{"formula": "cubic CoCr₃", "sg": "Pm3̄n", "case": "+0.8% uniaxial strain along [001]", "xc": "DFT (r2SCAN)", "remark": "doubtful", "volume [Å³/atom]": 11.2}
{"formula": "monoclinic C₃IN", "sg": "P2₁/m", "xc": "SCAN+rVV10", "theoretical band gap [eV]": 3.57}
{"formula": "In3Al5P6As2", "sg": "R3m", "xc": "PET-OMAD-S (machine-learned potential)", "elastic constant C44 [GPa]": 30.42, "Poisson's ratio (Hill average)": 0.291, "Vickers hardness (empirical estimate) [GPa]": 5.224, "longitudinal speed of sound in a polycrystal [km/s]": 5.629, "transverse speed of sound in a polycrystal [km/s]": 3.057, "elastic Debye temperature [K]": 357.8}
{"formula": "BaTiO3", "sg": "P21/m", "xc": "vdW-DF-cx", "theoretical band gap [eV]": 3.82, "measured": "BaTiO3 (perovskite, P4mm): band gap 3.3 eV (approximate)"}
{"formula": "monoclinic V₂NiMnO₇", "sg": "C2", "case": "-3% uniaxial strain along [001]", "xc": "DFT (r2SCAN)", "remark": "not the ground state", "largest spin moment on one atom [μB]": 4.167, "energy relative to the unstrained cell [meV/atom]": 3.943, "uniaxial stress, positive in tension [GPa]": -3.446}
{"formula": "tetragonal Ru₃MnNb₂", "sg": "P4/mmm", "xc": "DFT (PBEsol)", "remark": "not the ground state", "density of states within about 0.2 eV of the Fermi level [states/eV per atom]": 0.636, "spin polarisation near the Fermi level [%]": 13.15, "largest spin moment on one atom [μB]": 3.522, "magnetocrystalline anisotropy (positive for an easy axis) [meV/atom]": -0.035, "magnetocrystalline anisotropy per volume (positive for an easy axis) [MJ/m³]": -0.381, "orbital moment of the most magnetic element [μB]": 0.020}
{"formula": "Zn2HgTe3", "sg": "P1", "xc": "Stillinger-Weber (force field)", "bulk modulus [GPa]": 62}
{"formula": "Fe4MnCoPt4Ni2", "sg": "P4mm", "xc": "DFT (PBEsol)", "volume [Å³/atom]": 12.7}
{"formula": "orthorhombic Co₂Rh₃V₃", "sg": "Immm", "xc": "DFT (r2SCAN)", "density of states within about 0.2 eV of the Fermi level [states/eV per atom]": 0.940, "spin polarisation near the Fermi level [%]": -4.14, "largest spin moment on one atom [μB]": 1.122}
{"formula": "ZrRhAl5", "sg": "P4/mmm", "xc": "DFT (r2SCAN)", "lattice constant a [Å]": 4.174, "lattice constant c [Å]": 6.754, "density [g/cm³]": 4.643, "mean distance to the nearest neighbour [Å]": 2.609}
{"formula": "monoclinic Nb₇V₃", "sg": "C2/m", "xc": "DFT (r2SCAN)", "density [g/cm³]": 7.997, "mean distance to the nearest neighbour [Å]": 2.646, "lattice constant a [Å]": 12.82, "lattice constant b [Å]": 4.662, "lattice constant c [Å]": 5.612, "β of the conventional cell [°]": 95.89}
{"formula": "Ta2WS2Se4", "sg": "P3m1", "xc": "TPSS", "density of states within about 0.2 eV of the Fermi level [states/eV per atom]": 0.529}
{"formula": "MoO2", "sg": "Pa-3", "case": "+3.6% shear strain between [001] and [110]", "xc": "r2SCAN-L", "net magnetic moment [μB/atom]": 0.67}
{"formula": "Pd4Mn5", "sg": "Immm", "xc": "DFT (PBEsol)", "remark": "not the ground state", "theoretical band gap [eV]": 0.00}
{"formula": "rock-salt CdO", "xc": "LDA+U", "density of states within about 0.2 eV of the Fermi level [states/eV per atom]": 0.215, "mean Fermi velocity [10⁵ m/s]": 2.384, "shear modulus (Hill average) [GPa]": 51.21, "Young's modulus (Hill average) [GPa]": 139.1, "elastic constant C11 [GPa]": 240.4, "elastic constant C12 [GPa]": 124.8}
{"formula": "rhombohedral Si₇Ge₂Sn₅", "sg": "R3m", "case": "at 3 GPa", "xc": "DFT (r2SCAN)", "change in volume [%]": -3.982}
{"formula": "tetragonal Pd₂SrGeP", "sg": "I4mm", "xc": "SevenNet-l3i5 (machine-learned potential)", "lowest optical phonon at the zone centre (negative if imaginary) [cm⁻¹]": 66.76}
{"formula": "orthorhombic CTe₂", "sg": "Cmce", "case": "at 3 GPa", "xc": "r2SCAN+D3(BJ)", "density of states within about 0.2 eV of the Fermi level [states/eV per atom]": 0.095}
{"formula": "tetragonal Cu₂KPO₄", "sg": "I4̄2m", "xc": "LC-ωPBE", "theoretical smallest direct gap [eV]": 8.441}
{"formula": "tetragonal Bi₄Pt₄Ti₃", "sg": "I4̄2m", "case": "-2% biaxial strain in the (100) plane", "xc": "PET-OMAD-S (machine-learned potential)", "volume [Å³/atom]": 22.2}
{"formula": "orthorhombic Ir₂CoMoHf₂Si₃", "sg": "Amm2", "xc": "MACE-MPA-0 (machine-learned potential)", "volume [Å³/atom]": 14.8}
{"formula": "tetragonal AgNbHf", "sg": "I4mm", "xc": "DFT (r2SCAN)", "elastic constant C13 [GPa]": 101.1, "elastic constant C33 [GPa]": 195.4, "elastic constant C44 [GPa]": 45.88, "Poisson's ratio (Hill average)": 0.384, "longitudinal speed of sound in a polycrystal [km/s]": 3.968, "transverse speed of sound in a polycrystal [km/s]": 1.723}
{"formula": "NiWO4", "sg": "P2/c", "case": "+4.5% uniaxial strain along [010], other dimensions held", "xc": "DFT (PBEsol)", "remark": "doubtful", "hole mass (harmonic mean over directions) [m_e]": 1.065}
{"formula": "tetragonal Pt₄FePd₃", "sg": "P4/mmm", "xc": "PET-OMat-S (machine-learned potential)", "lowest optical phonon at the zone centre (negative if imaginary) [cm⁻¹]": 40.56}